Simulation summary

r²SCAN gives NaMoAl2F6 (Fm-3m) a magnetization M of 0.30 Bohr magnetons per atom.
GGA-PBEsol predicts that CuNi2Co (P4/mmm) has a magnetization M of 0.71 Bohr magnetons per atom.